Calculated properties

formula, system, method, remark, adsorption energy E_ads (negative = exothermic) [eV]
HCl adsorbed on the bare a-HfO2 surface (a = amorphous), "coverage 0.84 per nm², intact", RPBE-D3//r2SCAN+rVV10, "not checked against measurements; one small patch, and a learned potential made the glass; at best metastable, as a reacted form is lower in r2SCAN+rVV10", -0.41